Relaxed structures from a DFT study of interstitial Mg at the threading screw (c-type) dislocation in AlN (P63mc)

They can include metastable forms and reference structures, such as a clean host or a free molecule. Learned potentials proposed many of the starting structures, and made any amorphous part.

The host after the guest has left (336 Al and 336 N atoms), relaxed in r2SCAN:
672
Lattice="17.0646 -18.8737 2.4891 20.2065 18.8737 -2.4891 0 0 9.9566" pbc="T T T"
N 26.647 11.691 -1.405
N 15.891 14.286 -1.392
N 17.392 11.653 -1.341
N 20.462 11.697 -1.204
N 23.552 11.707 -1.227
N 18.907 14.414 -1.113
Al 14.233 9.885 -1.022
N 22.004 14.415 -1.049
Al 26.668 9.894 -0.857
Al 15.798 7.22 -0.815
Al 17.355 9.877 -0.763
Al 15.81 12.533 -0.834
N 20.422 17.122 -0.801
Al 25.091 7.227 -0.721
Al 23.55 9.908 -0.677
Al 25.116 12.59 -0.666
Al 18.895 7.19 -0.634
Al 21.994 7.203 -0.601
Al 20.446 9.897 -0.647
Al 18.893 12.593 -0.632
Al 22 12.598 -0.57
Al 17.34 4.503 -0.54
Al 23.54 4.513 -0.483
Al 17.315 15.277 -0.536
Al 20.439 4.501 -0.442
Al 20.438 15.287 -0.394
Al 18.891 1.81 -0.208
Al 21.986 1.811 -0.188
N 4.914 4.514 -0.103
Al 17.309 -0.88 0.116
Al 1.799 0.887 0.089
Al 4.897 0.888 0.094
Al 35.951 0.87 0.131
N 7.979 4.618 0.104
Al 14.119 -0.92 0.214
Al 23.508 -0.885 0.163
N 9.333 2.079 0.183
N 32.752 4.447 0.21
Al 32.786 0.817 0.289
Al 7.939 0.932 0.258
N 30.73 1.595 0.317
Al 26.557 -0.988 0.397
N 9.596 7.206 0.412
Al 15.77 -3.578 0.511
Al 6.453 3.6 0.487
N 11.07 -4.5 0.613
Al 25.074 -3.603 0.562
N 11.158 4.502 0.598
N 11.151 9.887 0.555
N 29.714 -4.551 0.667
Al 29.627 -1.592 0.683
Al 11.061 1.503 0.684
N 29.673 4.496 0.717
Al 12.669 -3.526 0.838
Al 7.979 6.352 0.817
N 12.708 7.2 0.768
Al 26.605 -6.352 0.912
N 31.417 -2.01 0.922
Al 9.446 3.775 0.891
N 28.179 7.203 0.903
N 14.262 9.887 0.878
Al 28.056 -3.777 1.008
Al 31.241 3.515 0.989
N 26.633 9.886 1.043
N 7.981 -4.481 1.066
N 12.871 1.96 1.051
N 14.278 4.55 1.109
N 15.816 7.202 1.085
N 17.373 9.877 1.133
N 15.848 12.553 1.055
Al 11.135 -6.281 1.193
N 9.564 -1.735 1.23
N 26.569 4.554 1.165
Al 11.118 6.305 1.177
N 25.059 7.219 1.174
N 23.535 9.91 1.222
N 25.095 12.603 1.236
Al 9.577 -8.984 1.336
Al 29.733 -6.322 1.286
Al 29.773 6.302 1.298
N 18.9 7.174 1.265
N 21.984 7.192 1.299
Al 12.676 8.999 1.322
N 20.451 9.896 1.254
N 18.921 12.605 1.268
N 22.003 12.609 1.329
N 4.902 -4.467 1.353
N 17.341 4.469 1.359
N 23.52 4.49 1.417
N 17.39 15.319 1.358
Al 31.349 -3.725 1.534
Al 9.568 -3.614 1.521
N 6.429 -1.769 1.534
N 27.999 1.915 1.465
N 20.433 4.473 1.458
Al 28.22 8.999 1.485
Al 14.24 11.691 1.457
N 20.468 15.308 1.504
Al 8.018 -6.292 1.564
N 34.305 -1.728 1.627
N 15.764 1.745 1.596
N 25.032 1.786 1.629
Al 12.701 3.68 1.57
Al 14.234 6.343 1.584
Al 15.79 9.004 1.622
N 3.343 -1.761 1.67
N 18.873 1.767 1.693
N 21.971 1.773 1.713
Al 28.134 3.756 1.712
Al 26.63 6.357 1.678
Al 25.092 9.012 1.739
Al 17.359 11.673 1.739
Al 26.653 11.664 1.678
Al 15.78 14.386 1.679
Al 17.33 6.295 1.825
Al 18.896 8.983 1.807
Al 21.994 8.999 1.848
Al 6.468 -3.603 1.923
Al 29.507 0.966 1.947
Al 15.767 3.605 1.929
Al 20.436 6.294 1.932
Al 23.536 6.311 1.889
Al 20.449 11.692 1.873
Al 23.552 11.698 1.852
N 17.302 -0.932 2.011
N 20.422 -0.924 2.01
N 1.797 0.932 1.985
N 4.902 0.935 1.997
N 35.939 0.941 2.01
Al 25.073 3.623 2.01
Al 18.893 14.385 1.966
Al 22.006 14.385 2.029
Al 3.352 -3.592 2.078
N 14.095 -0.978 2.134
N 23.522 -0.927 2.066
N 7.945 0.944 2.122
Al 18.874 3.6 2.096
Al 21.978 3.604 2.121
Al 7.882 -0.882 2.231
N 26.565 -0.927 2.232
Al 10.673 -0.717 2.211
N 29.437 -0.74 2.209
Al 14.131 0.947 2.204
N 32.683 1.057 2.171
N 18.863 -14.37 2.332
N 18.874 -3.611 2.281
N 21.99 -3.61 2.308
Al 4.888 -0.906 2.339
Al 26.52 0.894 2.332
Al 20.465 17.072 2.272
N 15.723 -14.377 2.416
N 15.754 -3.619 2.406
Al 32.569 -1.078 2.409
Al 1.781 -0.905 2.373
Al 35.896 -0.912 2.375
Al 17.309 0.909 2.356
Al 20.419 0.909 2.398
Al 23.509 0.911 2.406
N 10.972 0.999 2.444
N 6.472 3.625 2.392
N 17.31 -11.687 2.519
N 20.426 -11.673 2.492
N 18.874 -8.987 2.532
N 17.319 -6.3 2.508
N 20.432 -6.292 2.459
N 25.108 -3.612 2.468
N 23.524 -11.638 2.615
N 15.763 -9.006 2.643
N 21.983 -8.971 2.567
N 23.55 -6.294 2.56
N 14.184 -11.694 2.699
N 14.21 -6.339 2.705
N 12.642 -3.681 2.743
Al 15.741 -1.768 2.745
Al 18.867 -1.781 2.688
Al 21.975 -1.783 2.716
Al 3.354 1.786 2.674
Al 34.404 1.784 2.749
N 8.023 6.329 2.716
N 25.105 -8.98 2.751
N 26.663 -6.287 2.815
Al 6.435 1.79 2.779
N 9.551 3.698 2.75
Al 17.311 -15.292 2.871
Al 20.42 -15.29 2.857
N 12.642 -8.994 2.898
Al 20.433 -4.476 2.937
N 28.223 -3.576 2.896
Al 25.075 -1.785 2.855
N 31.294 3.727 2.864
Al 14.19 -15.305 3.033
Al 18.877 -12.593 3.037
N 11.068 -11.68 3.008
Al 17.33 -4.478 2.985
Al 23.542 -4.478 3.031
Al 4.909 4.491 2.972
Al 15.772 -12.599 3.139
Al 21.973 -12.58 3.087
Al 20.431 -9.882 3.119
Al 18.885 -7.182 3.087
Al 21.982 -7.171 3.117
N 11.088 -6.301 3.093
Al 9.491 1.854 3.053
N 11.157 6.277 3.077
Al 17.336 -9.897 3.154
Al 23.52 -9.86 3.237
N 9.537 -8.986 3.234
Al 15.793 -7.205 3.207
N 29.769 -6.303 3.179
Al 14.246 -4.537 3.191
Al 28.335 -1.719 3.189
Al 7.976 4.526 3.235
N 29.733 6.33 3.198
N 12.709 8.969 3.223
Al 14.228 -9.895 3.334
Al 25.086 -7.178 3.297
Al 26.645 -4.474 3.325
N 31.407 -3.707 3.346
Al 12.73 -1.956 3.328
Al 32.922 4.569 3.25
Al 12.655 -12.601 3.382
N 9.429 -3.723 3.39
Al 31.442 1.98 3.408
N 28.191 9.006 3.386
N 14.277 11.661 3.359
Al 26.634 -9.876 3.487
Al 12.683 -7.199 3.49
N 7.961 -6.325 3.464
N 12.669 3.521 3.468
N 14.249 6.268 3.479
Al 9.565 7.195 3.482
N 15.814 8.968 3.521
Al 11.125 -9.89 3.638
Al 28.194 -7.186 3.6
N 28.062 3.81 3.554
N 26.594 6.366 3.576
N 25.076 9.015 3.638
Al 11.126 9.888 3.631
N 17.397 11.653 3.634
N 26.638 11.682 3.579
N 15.897 14.334 3.587
Al 11.106 -4.508 3.678
Al 29.831 -4.47 3.732
N 29.677 1.475 3.735
Al 11.073 4.498 3.696
N 17.349 6.263 3.723
N 18.916 8.964 3.706
N 21.999 8.988 3.749
N 6.435 -3.572 3.833
N 10.969 -1.373 3.808
N 15.785 3.559 3.82
Al 29.747 4.558 3.785
N 20.445 6.27 3.831
N 23.529 6.289 3.79
N 20.468 11.688 3.775
N 23.552 11.709 3.752
Al 9.571 -7.2 3.851
N 25.065 3.598 3.915
Al 12.663 7.191 3.857
N 18.94 14.384 3.871
N 22.022 14.408 3.93
N 3.348 -3.567 3.978
N 18.884 3.57 3.994
N 21.979 3.575 4.02
Al 28.209 7.228 3.976
Al 14.231 9.88 3.957
N 7.911 -0.865 4.077
N 14.123 0.864 4.118
Al 26.657 9.894 4.126
Al 15.817 12.546 4.107
Al 7.971 -4.588 4.182
Al 9.292 -2.052 4.213
N 4.892 -0.871 4.238
N 32.971 -0.734 4.201
N 17.309 0.875 4.249
N 26.567 0.899 4.19
Al 27.971 2.068 4.228
Al 14.195 4.487 4.163
Al 15.775 7.188 4.162
Al 17.347 9.871 4.21
N 20.507 17.105 4.176
N 1.816 -0.87 4.27
N 36.009 -0.858 4.261
N 20.428 0.881 4.296
N 23.526 0.886 4.306
Al 12.454 1.766 4.275
Al 26.577 4.633 4.295
Al 18.883 7.185 4.342
Al 25.071 7.246 4.261
Al 20.443 9.891 4.332
Al 23.543 9.913 4.304
Al 25.116 12.594 4.314
Al 4.904 -4.495 4.431
Al 17.31 4.492 4.435
Al 21.983 7.204 4.379
Al 18.903 12.576 4.35
Al 22.004 12.595 4.41
Al 17.369 15.255 4.434
Al 20.425 4.499 4.535
Al 23.524 4.516 4.494
N 15.81 -1.823 4.64
N 18.901 -1.808 4.587
N 22.022 -1.805 4.617
N 3.402 1.819 4.573
Al 15.705 1.802 4.616
N 34.557 1.908 4.615
Al 20.463 15.276 4.582
Al 6.438 -1.804 4.67
Al 34.393 -1.792 4.662
N 6.529 1.813 4.68
Al 25.07 1.827 4.743
N 17.311 -15.251 4.767
N 20.427 -15.256 4.756
N 20.452 -4.492 4.838
Al 3.357 -1.803 4.753
N 25.188 -1.797 4.761
Al 18.86 1.807 4.763
Al 21.974 1.811 4.795
N 14.191 -15.221 4.913
N 18.88 -12.571 4.937
N 17.338 -4.503 4.884
N 23.583 -4.487 4.936
N 9.711 1.856 4.91
N 4.947 4.506 4.874
N 15.765 -12.563 5.036
N 21.988 -12.564 4.988
N 20.44 -9.876 5.02
N 18.891 -7.188 4.987
N 22.004 -7.178 5.018
N 17.334 -9.889 5.053
N 23.548 -9.866 5.135
N 15.794 -7.222 5.105
N 14.272 -4.612 5.086
Al 17.352 -0.881 5.083
Al 20.451 -0.883 5.087
Al 23.575 -0.879 5.136
Al 33.155 0.833 5.107
Al 1.849 0.888 5.062
Al 4.948 0.884 5.082
Al 36.057 0.891 5.081
N 8.061 4.515 5.125
N 32.956 4.671 5.144
Al 17.313 -17.089 5.169
N 14.215 -9.868 5.231
N 25.121 -7.185 5.195
N 26.715 -4.479 5.212
N 12.917 -2.073 5.161
N 28.523 -1.68 5.195
Al 14.309 -0.924 5.239
Al 8.137 0.925 5.186
N 12.654 -12.515 5.268
Al 26.764 -0.874 5.285
N 31.672 2.147 5.269
Al 18.878 -14.39 5.409
N 26.666 -9.888 5.385
N 12.654 -7.2 5.392
Al 18.897 -3.575 5.36
Al 22.005 -3.575 5.384
N 9.609 7.189 5.379
Al 15.781 -14.386 5.498
N 11.094 -9.876 5.538
N 28.232 -7.203 5.496
Al 20.443 -6.271 5.537
Al 15.798 -3.592 5.471
Al 29.88 1.504 5.546
Al 6.483 3.582 5.481
N 11.149 9.863 5.528
Al 17.34 -11.689 5.597
Al 20.431 -11.681 5.57
Al 18.89 -8.98 5.609
Al 21.983 -8.968 5.648
Al 17.347 -6.281 5.581
Al 23.548 -6.271 5.64
N 11.093 -4.499 5.577
N 29.856 -4.508 5.641
Al 25.12 -3.571 5.561
N 11.18 4.498 5.589
Al 23.517 -11.663 5.702
Al 15.803 -8.995 5.722
Al 11.188 -1.496 5.66
N 29.735 4.559 5.682
Al 14.245 -11.66 5.767
Al 25.088 -8.977 5.827
N 9.541 -7.192 5.752
Al 14.274 -6.343 5.797
Al 9.583 3.528 5.813
Al 8.019 6.293 5.787
N 12.705 7.182 5.754
Al 26.656 -6.281 5.883
Al 12.804 -3.767 5.872
Al 28.274 -3.568 5.881
Al 31.449 3.922 5.876
N 28.184 7.226 5.881
N 14.261 9.865 5.855
Al 12.685 -8.985 5.976
N 9.379 -1.956 6.025
N 14.267 4.48 6.045
N 26.642 9.912 6.026
N 15.853 12.508 6.004
Al 11.131 -11.662 6.093
N 7.971 -4.544 6.086
N 28.137 1.936 6.101
N 15.81 7.179 6.057
N 17.374 9.86 6.107
Al 11.134 -6.294 6.157
Al 29.756 -6.295 6.244
N 12.684 1.734 6.215
N 26.606 4.561 6.191
Al 11.115 6.282 6.166
N 18.903 7.171 6.242
N 25.071 7.224 6.16
N 20.452 9.897 6.234
N 23.539 9.916 6.203
N 25.103 12.617 6.213
Al 9.576 -8.979 6.311
N 4.907 -4.462 6.331
N 17.343 4.472 6.337
Al 29.773 6.344 6.281
N 21.99 7.192 6.279
Al 12.675 8.981 6.301
N 18.912 12.605 6.253
N 22.003 12.614 6.309
N 17.344 15.326 6.343
N 20.442 4.473 6.436
N 23.536 4.485 6.395
Al 14.239 11.661 6.43
Al 9.547 -3.673 6.548
Al 31.392 -3.684 6.537
Al 29.998 -1.064 6.496
N 15.815 1.772 6.519
Al 12.68 3.617 6.501
Al 14.229 6.297 6.538
Al 28.225 9.019 6.466
N 20.456 15.313 6.481
Al 8.012 -6.33 6.566
N 34.545 -1.802 6.564
N 6.487 -1.741 6.567
N 25.127 1.772 6.643
Al 28.187 3.676 6.611
Al 15.788 8.983 6.596
N 31.55 -1.878 6.706
N 3.384 -1.761 6.656
N 18.895 1.771 6.663
N 22.001 1.775 6.694
Al 26.648 6.363 6.665
Al 25.101 9.023 6.718
Al 17.362 11.646 6.719
Al 26.673 11.702 6.657
Al 15.834 14.256 6.701
Al 17.333 6.293 6.803
Al 18.9 8.977 6.785
Al 21.998 9.002 6.827
Al 23.558 11.707 6.83
Al 6.477 -3.596 6.903
Al 15.774 3.609 6.907
Al 20.441 6.293 6.91
Al 23.545 6.31 6.866
Al 20.449 11.695 6.853
Al 18.881 14.395 6.946
N 17.348 -0.929 6.988
N 20.452 -0.921 6.987
N 23.568 -0.922 7.03
N 1.864 0.931 6.964
N 4.962 0.937 6.977
N 33.266 0.859 6.95
N 36.091 0.93 6.991
Al 25.098 3.622 6.987
Al 22.004 14.393 7.008
N 17.378 -17.04 7.063
Al 3.365 -3.591 7.061
N 14.303 -0.942 7.105
N 30.329 0.728 7.104
N 8.161 0.981 7.107
Al 31.793 1.836 7.136
Al 18.883 3.602 7.07
Al 21.99 3.605 7.101
Al 8.115 -0.94 7.176
N 26.738 -0.937 7.193
Al 33.038 -0.93 7.184
Al 11.571 0.718 7.193
Al 14.36 0.886 7.214
N 18.897 -14.362 7.309
N 18.891 -3.608 7.26
N 22.004 -3.607 7.283
Al 4.938 -0.903 7.324
Al 36.022 -0.92 7.339
Al 17.35 0.912 7.329
Al 26.742 0.967 7.266
Al 20.443 17.075 7.257
N 15.796 -14.336 7.398
N 20.442 -6.292 7.437
N 15.779 -3.619 7.378
N 11.276 -1 7.424
Al 1.832 -0.905 7.355
Al 20.443 0.912 7.373
Al 23.556 0.915 7.373
N 6.497 3.622 7.377
N 17.337 -11.669 7.497
N 20.444 -11.674 7.471
N 18.886 -8.982 7.51
N 21.994 -8.98 7.547
N 17.332 -6.296 7.483
N 23.555 -6.294 7.539
N 25.122 -3.606 7.454
N 23.55 -11.672 7.598
N 15.782 -8.981 7.622
N 14.239 -11.62 7.67
N 25.105 -8.997 7.724
N 14.228 -6.321 7.698
N 12.699 -3.695 7.731
Al 18.896 -1.779 7.669
Al 21.999 -1.778 7.689
Al 3.4 1.789 7.652
Al 6.515 1.773 7.716
N 9.61 3.681 7.718
N 8.035 6.336 7.679
Al 17.354 -15.285 7.848
Al 20.448 -15.291 7.834
N 26.658 -6.331 7.772
N 28.236 -3.677 7.766
Al 15.814 -1.783 7.766
Al 25.108 -1.759 7.797
Al 34.591 1.769 7.784
N 31.369 3.555 7.762
N 12.652 -8.974 7.877
Al 20.443 -4.475 7.915
Al 14.276 -15.262 7.988
Al 18.894 -12.588 8.016
N 11.097 -11.652 8.002
Al 17.345 -4.48 7.96
Al 23.545 -4.476 8.012
Al 12.758 -1.848 8.036
Al 4.925 4.485 7.954
Al 15.801 -12.57 8.11
Al 21.987 -12.59 8.069
Al 17.347 -9.885 8.134
Al 20.439 -9.884 8.098
Al 18.893 -7.179 8.065
Al 21.988 -7.176 8.095
N 29.763 -6.353 8.142
N 11.093 -6.272 8.059
N 11.161 6.297 8.068
Al 23.53 -9.884 8.212
N 9.541 -8.962 8.213
Al 15.807 -7.191 8.195
Al 14.275 -4.518 8.218
Al 8.006 4.539 8.165
N 29.745 6.245 8.179
N 12.711 8.977 8.201
Al 14.251 -9.854 8.317
Al 25.081 -7.199 8.269
Al 26.635 -4.532 8.254
Al 28.067 -1.944 8.325
Al 9.522 1.96 8.307
Al 32.918 4.468 8.274
N 14.268 11.664 8.334
Al 12.738 -12.49 8.379
N 31.378 -3.857 8.445
N 9.579 -3.519 8.446
N 12.822 3.72 8.371
N 14.29 6.323 8.439
N 28.2 8.983 8.365
Al 26.632 -9.897 8.462
Al 12.687 -7.181 8.464
N 7.999 -6.264 8.462
N 28.151 3.569 8.529
Al 9.566 7.194 8.467
N 15.824 8.986 8.496
Al 11.13 -9.863 8.619
Al 28.18 -7.221 8.574
N 26.63 6.32 8.557
N 25.09 9.004 8.614
Al 11.12 9.874 8.613
Al 29.73 -4.583 8.731
Al 11.176 -4.489 8.676
N 29.772 -1.209 8.714
Al 11.146 4.512 8.656
N 17.362 6.273 8.705
N 18.921 8.967 8.685
N 22.003 8.989 8.727
Al 9.586 -7.176 8.842
N 6.46 -3.555 8.795
N 11.282 1.369 8.791
N 15.816 3.572 8.816
Al 29.81 4.448 8.766
N 20.455 6.272 8.809
N 23.541 6.284 8.765
Al 12.68 7.204 8.825
Al 31.494 -2.068 8.945
Al 30.283 0.496 8.865
N 25.08 3.581 8.884
N 3.355 -3.563 8.96
N 18.903 3.572 8.969
N 21.992 3.576 8.999
Al 28.231 7.199 8.963
Al 8.048 -4.477 9.141
N 8.12 -0.86 9.091
N 32.869 -0.755 9.072
N 14.341 0.864 9.062
Al 9.785 -1.759 9.249
N 4.933 -0.87 9.217
N 35.951 -0.869 9.248
N 17.362 0.876 9.229
N 26.667 0.883 9.186
Al 12.958 2.053 9.196
Al 14.277 4.593 9.162
Al 26.623 4.571 9.235
N 1.804 -0.872 9.255
N 20.443 0.88 9.271
N 23.533 0.874 9.267
Al 4.926 -4.479 9.408
Al 6.534 -1.794 9.588
N 18.865 -1.808 9.57
N 21.974 -1.81 9.588
N 3.352 1.818 9.55
N 6.441 1.829 9.611
Al 27.974 2.047 9.605
N 20.448 -15.254 9.735
Al 3.372 -1.797 9.726
N 15.729 -1.809 9.668
N 25.049 -1.821 9.691
Al 34.352 -1.773 9.69
Al 15.81 1.809 9.657
Al 25.075 1.813 9.69
N 34.325 1.802 9.687
N 17.34 -15.25 9.752
N 20.429 -4.495 9.815
N 14.231 -15.266 9.899
N 18.882 -12.567 9.916
N 17.309 -4.498 9.863
N 23.538 -4.506 9.91
N 12.55 -1.857 9.893
N 15.767 -12.565 10.012
N 21.992 -12.57 9.968
N 17.323 -9.882 10.034
N 20.434 -9.878 9.998
N 18.875 -7.186 9.966
N 21.986 -7.185 9.995
N 23.537 -9.879 10.109
N 15.764 -7.198 10.092
N 14.191 -4.516 10.109
N 27.908 -2.146 10.135
Al 20.42 -0.883 10.066
Al 17.39 -17.085 10.155
N 14.205 -9.882 10.218
N 25.083 -7.231 10.169
N 26.594 -4.627 10.153
N 12.658 -12.585 10.281
Al 18.875 -3.577 10.338
Al 18.894 -14.385 10.388
N 26.659 -9.897 10.364
N 12.637 -7.198 10.363
Al 21.978 -3.579 10.363
Al 15.796 -14.384 10.47
Al 20.433 -11.682 10.548
N 11.091 -9.897 10.517
N 28.209 -7.23 10.476
Al 20.43 -6.273 10.515
Al 17.337 -11.686 10.576
Al 18.883 -8.979 10.588
Al 21.977 -8.973 10.624
Al 17.331 -6.277 10.565
Al 23.53 -6.285 10.615
Al 23.521 -11.67 10.672
Al 15.787 -8.987 10.704
N 9.545 -7.191 10.739
Al 14.241 -11.684 10.761
Al 25.073 -9.001 10.806
Al 14.23 -6.293 10.771
Al 12.678 -8.986 10.955
Al 11.128 -11.692 11.07
N 17.294 -17.057 12.057
